First-principles data

Eu2Be2SiO7 (P-421m) was studied in DFT-r2SCAN, where its total magnetic moment per atom equals 1.00 μB/atom.